DFT results

DyCoSi (Pnma); r²SCAN; formation energy from the elements -0.68 eV per atom
BaZnAsF (P4/nmm); HSE06; formation energy from the elements -2.04 eV per atom
FeGaAl (P4/nmm); r²SCAN; formation energy from the elements -0.10 eV per atom
Li2Sn2Se3 (C2/m); r²SCAN+rVV10; formation energy from the elements -0.83 eV per atom
MgZr(BO3)2 (R-3); r²SCAN+rVV10; formation energy from the elements -3.09 eV per atom
YHf7O16 (Fm-3m); r²SCAN0; formation energy from the elements -3.67 eV per atom
Gd5Ru2O12 (C2/m); r²SCAN; formation energy from the elements -2.94 eV per atom
ZnBeO2 (Pna2_1); HSE06; formation energy from the elements -2.17 eV per atom
V7Ga (Im-3m); r²SCAN; formation energy from the elements -0.12 eV per atom
SrIr2In5 (Immm); r²SCAN; formation energy from the elements -0.39 eV per atom
Chevrel phase LiMo6Se8 (R-3); r²SCAN; formation energy from the elements -0.69 eV per atom
Co2Mn3O8 (Pmn21); r²SCAN; formation energy from the elements -1.81 eV per atom